DFT results

* reaction Ta(N(CH3)2)2* → Ta(CH3NCH2)(N(CH3)2)* + H* on N-terminated ε-TaN(10-11): harmonic transition-state theory on r2SCAN+rVV10//rev-vdW-DF2 (remark: the same calculation in rev-vdW-DF2 missed its lab check on barriers; the barrier may be too low, as DFT didn't follow the whole path) log10 of the rate constant of the forward reaction in s⁻¹ at 200 °C 7.8, log10 of the rate constant of the forward reaction in s⁻¹ at 300 °C 8.5, log10 of the rate constant of the forward reaction in s⁻¹ at 400 °C 9.1, log10(k_rev/s⁻¹) at 300 °C, per site at unit coverages -0.1
* Mo(CH3C(CH2)(CH3)N)((CH3)3CN)(N(CH3)2)2 adsorbed on Mo(110): rev-vdW-DF2 (remark: some starts fell apart, so it may be short-lived) shortest bond from adsorbate Mo to surface Mo 2.55 angstrom, closest C(ads)–Mo(surf) contact 2.24 angstrom, closest H(ads)–Mo(surf) contact 2.05 angstrom, closest N(ads)–Mo(surf) contact 2.10 angstrom, internal C-H bond length of the adsorbate 1.15 angstrom, longest C-C bond length in the adsorbate 1.57 angstrom
* clean Si0.75Ge0.25(001) 2x1, reaction SiH3CH3(g) → SiH2CH3* + H* (dissociative adsorption) at the two atoms of one dimer (bare Si and bare Si), 2.41 nm² cell: HSE06-D3(BJ)//r2SCAN+rVV10 (remark: not checked against measurements; one random arrangement of the alloy) ΔE_ads before reaction (negative if bound) -0.81 eV, reaction energy relative to the separated reactants -2.37 eV
* TiAl3 (I4/mmm), dissolved Si, rich limits set by the pure elements or spontaneous vacancies, ignoring other compounds: PBEsol on r2SCAN geometries (remark: the same calculation in r2SCAN missed its lab check; this route is in doubt) Ti-rich equilibrium activation enthalpy of diffusion via V_Al, with its most stable site as the zero of energy 2.83 eV, equilibrium activation energy Q for diffusion via Al vacancies in the Al-rich limit, measured from its lowest-energy site 3.37 eV
* gas-phase EI fragmentation RuO(OH) + e⁻ → [Ru(OH)]⁺ + O + 2e⁻: r2SCAN-D4//ωB97X-D3(BJ) (remark: not checked against measurements; a ground state's spin is unsure) 0 K thermochemical limit for the reaction 13.06 eV
* electron-impact polar dissociation of GaH gas to H⁻ + Ga⁺: ωB97M-V//ωB97X-D3(BJ) (remark: not checked against measurements) 0 K thermochemical limit for the reaction 7.95 eV
* O vacancy with added NH near the interface of amorphous Al2O3 on amorphous In3GaZn2O8, 0.4 Å into the amorphous In3GaZn2O8 from interface 1: HSE (remark: one site in one model; not checked against measurements) binding energy with respect to a gas-phase NH radical, positive when bound, with charge q = +1 before and after 3.56 eV, binding energy with respect to a gas-phase NH radical, positive when bound, with charge q = 0 before and after 4.74 eV
* bare TiN(100) surface, reaction Ru(EtCp)(dmpd) → Ru(EtCp)* + dmpd* (Ru(EtCp)(dmpd) = (2,4-dimethylpentadienyl)(ethylcyclopentadienyl)ruthenium) at a full inhibitor layer of acetic acid (bound by AcOH → C2H3O2* + ½ H2; 5.6 per nm²), less one molecule per cell,, 1.78 nm² cell: optB88-vdW//r2SCAN+rVV10 (remark: not checked against measurements; a product has no bond to the surface, and might desorb) reaction energy before product desorption, relative to the separated reactants 0.18 eV